Calculations on Al1 O4 Sc2 in Fd-3m with r²SCAN yield a lowest plasma energy Ep over electric-field directions of 2.28 eV, a middle principal plasma frequency normalised by the highest of 1, a solar absorptance of a flat surface of 70 %, a visible light transmittance of a film 10 nm thick of 89 %, a −ε1/ε2 at 633 nm of 0.00 and a reflectance at 633 nm of 4 %. With r²SCAN, we obtain for Mg2 O3 Zn1 in Immm (temperature: 300, grain: 20) a lattice thermal conductivity along the c axis at 300 K (BTE, r2SCAN) of 15.74 W/(m K).